First-principles data

Formula, System, Method, Work function [eV]
ZrSnSe4, "sheet, +0.5% uniaxial strain along a shortest lattice vector", WC, 5.96